{"compound": "CuZn", "space_group": "R-3m", "system": "neutral Cu-on-Zn antisite, 32-atom cell", "method": "GGA-PBEsol", "mean outward displacement of first-shell atoms from the defect site [Å]": -0.020, "greatest distance moved by any host atom [Å]": 0.037}
{"compound": "(001) MoSi2-type AlAu2 surface", "system": "17.5 Å thick film", "method": "GGA-PBE", "remark": "doubtful: it includes the strain energy of another functional's geometry", "surface energy [J m-2]": 1.07}
{"compound": "hexagonal ordered WS1.5Se0.5", "space_group": "P-6m2", "system": "S-site Sb (site 3 of 3), site fraction 1/18", "method": "PET-OMat-S (machine-learned potential)", "remark": "doubtful: it includes the strain energy of another functional's geometry", "ΔE_sub [eV]": 2.11}
{"compound": "rhombohedral LaYO3", "space_group": "R32", "method": "GGA-PBEsol", "E_f [eV per atom]": -3.49}
{"compound": "BaAgO2", "system": "(001) film, roughly 9 angstroms thick, using the ordered phase's crystallographic axes, outermost barium atoms replaced by rubidium", "method": "GGA-PBE", "theoretical energy gap [eV]": 0.00}
{"compound": "cubic Hg3SI", "space_group": "Pm-3m", "method": "PET-OMAD-S (machine-learned potential)", "compression modulus [GPa]": 31}
{"compound": "trigonal PdTeSe", "space_group": "P3m1", "method": "GGA-PBE", "density of states within about 0.2 eV of the Fermi energy [states/eV per atom]": 0.447, "average Fermi velocity [10⁵ m/s]": 5.697}
{"compound": "(11-20) hexagonal ordered Ta0.5Nb0.5N surface", "space_group": "P-6m2", "system": "4.5 Å thick film", "method": "GGA-PBE", "⟨d_NN⟩ [Å]": 2.036, "geometric slab thickness excluding atomic radii [Å]": 2.936, "shortest interatomic distance d_min [Å]": 1.999}
{"compound": "Hf2CoNi2PtSi4", "space_group": "Cm", "method": "r²SCAN", "density of states within about 0.4 eV of the Fermi energy [states/eV per atom]": 0.398, "spin polarization P close to the Fermi level [%]": -6.75, "maximum local spin moment [μ_B]": 1.067}
{"compound": "(100) tetragonal K3PtO2 surface", "space_group": "P42/mnm", "system": "6.3 Å thick film", "method": "rev-vdW-DF2", "density of states within about 0.2 eV of the Fermi energy [states/eV per atom]": 1.487}
{"compound": "triclinic MnAlO3", "space_group": "P-1", "system": "O-site N (site 2 of 3), site fraction 1/18", "method": "r²SCAN", "cell parameter a [Å]": 4.792, "b [Å]": 4.900, "unit cell dimension c [Å]": 5.178, "average distance from the dopant site to its 3 nearest neighbors [Å]": 1.904, "change in average atomic volume [%]": -0.848}
{"compound": "trigonal ordered Ge1.5Si1.5C", "space_group": "P3m1", "system": "Ge-site Sn (next to 1 Ge and 3 Si), site fraction 1/12", "method": "vdW-DF-cx", "density of states within about 0.4 eV of the Fermi energy [states/eV per atom]": 0.170}
{"compound": "orthorhombic LaS", "space_group": "Immm", "method": "AM05", "density of states within about 0.4 eV of the Fermi energy [states/eV per atom]": 0.534}
{"compound": "monoclinic ordered In0.8Ga0.2As", "space_group": "Cm", "system": "neutral In monovacancy (site 2 of 4), 30-atom supercell, elemental reference states", "method": "DFT-LDA", "remark": "doubtful: it includes the strain energy of another functional's geometry", "defect formation enthalpy ΔH_f [eV]": 3.41}
{"compound": "H4NF", "space_group": "P63mc", "system": "(10-10) surface, 3.8 Å film", "method": "HSEsol", "theoretical energy gap [eV]": 7.30}
{"compound": "tetragonal YInN2", "space_group": "P4/mmm", "method": "GGA-PBEsol", "E_f [eV per atom]": -0.84}
{"compound": "monoclinic ZrSnTe4", "space_group": "P2/m", "system": "sheet, 1-layer", "method": "rev-vdW-DF2", "density of states within about 0.2 eV of the Fermi energy [states/eV per atom]": 0.374}
{"compound": "CdBrCl", "space_group": "Cm", "method": "PBE+D3(BJ)", "theoretical density [g/cm3]": 4.621, "⟨d_NN⟩ [Å]": 2.697, "cell parameter a [Å]": 6.802, "b [Å]": 11.77, "unit cell dimension c [Å]": 6.576, "cell angle beta (conventional cell) [deg]": 111.1}
{"compound": "tetragonal NaMnAs", "space_group": "P4/nmm", "system": "neutral Na antisite on the As site, 24-atom simulation cell", "method": "r²SCAN", "total spin moment per cell [μ_B]": 0.000, "maximum local spin moment [μ_B]": 3.903}
{"compound": "(110) rock salt MgO surface", "system": "9.0 Å thick film", "method": "HSEsol", "electron affinity χ [eV]": 2.40, "experiment": "MgO (rocksalt, Fm-3m): electron affinity 0.85 eV (300 K)"}
{"compound": "TaNb2CN2", "space_group": "P-6m2", "system": "neutral C vacancy, under +1.5% of biaxial strain in the (0001) plane (on the ordered crystal's own axes), 24-atom cell, from the pure elements", "method": "PET-OMat-S (machine-learned potential)", "defect formation enthalpy ΔH_f [eV]": 2.20}
{"compound": "monoclinic YSc2In3N6", "space_group": "C2/m", "method": "MACE-MPA-0+D3(BJ) (machine-learned potential)", "VRH shear modulus G [GPa]": 116.5, "Hill-averaged Young's modulus [GPa]": 289.2, "Poisson's ratio from the Hill-averaged bulk and shear moduli": 0.241, "v_L (polycrystal) [km s⁻¹]": 7.130, "transverse elastic wave velocity in the polycrystal [km s⁻¹]": 4.165, "Θ_D (elastic) [K]": 592.4}
{"compound": "monoclinic Y2Sc2InN5", "space_group": "C2/m", "system": "neutral N monovacancy (next to 2 Sc and 4 Y), 30-atom supercell, elemental reference states", "method": "MACE-MPA-0 (machine-learned potential)", "defect formation enthalpy ΔH_f [eV]": 3.12}
{"compound": "triclinic Y2InGa9N12", "space_group": "P1", "method": "r²SCAN", "E_f [eV per atom]": -0.69}
{"compound": "(0001) hexagonal ordered In0.25Al0.75 surface", "space_group": "P63/mmc", "system": "5.1 Å thick film", "method": "PET-OMAD-S (machine-learned potential)", "surface energy [J m-2]": 0.60}
{"compound": "TiSnSe4", "space_group": "P-3m1", "system": "neutral Sn vacancy, 24-atom cell, from the pure elements", "method": "SevenNet-l3i5 (machine-learned potential)", "remark": "doubtful: it includes the strain energy of another functional's geometry", "defect formation enthalpy ΔH_f [eV]": 2.16}
{"compound": "orthorhombic IrPt", "space_group": "Pmmn", "method": "GGA-PBE", "density of states within about 0.2 eV of the Fermi energy [states/eV per atom]": 1.113, "average Fermi velocity [10⁵ m/s]": 3.980}
{"compound": "(100) orthorhombic Si2CGe surface", "space_group": "Pmn21", "system": "11.7 Å thick film", "method": "DFT-LDA", "remark": "doubtful: it includes the strain energy of another functional's geometry", "surface energy [J m-2]": 0.75}
{"compound": "monoclinic Zn6MoWN8", "space_group": "Pm", "method": "r²SCAN", "volume [Å³ per atom]": 12.2}
{"compound": "tetragonal PbSiGe2", "space_group": "P-4m2", "system": "neutral Pb self-interstitial, 32-atom simulation cell", "method": "GGA-PBEsol", "remark": "doubtful: the cells may differ in a second way, such as a distortion that only some of them made, so their differences needn't come from the stated change", "density of states within about 0.4 eV of the Fermi energy [states/eV per atom]": 0.396}
{"compound": "(010) monoclinic MgCdZnO3 surface", "space_group": "Cm", "system": "10.0 Å thick film", "method": "r²SCAN+D3(BJ)", "IP [eV]": 5.88}
{"compound": "hexagonal ZrSSe", "space_group": "P-6m2", "system": "Se-site I, site fraction 1/8", "method": "DFT-LDA", "remark": "doubtful: it includes the strain energy of another functional's geometry", "ΔE_sub [eV]": -0.68}